With HSE06@PBE, we obtain for layered hexagonal AlN (P63/mmc) a calculated band gap of 4.71 eV. In experiments on AlN (wurtzite, P63mc), the band gap is 6.2 eV (298 K).

Calculations on HfSSe (P21/m) (ε_[001] = +1.6%, uniaxial) with GGA-PBE yield a calculated band gap of 0.58 eV.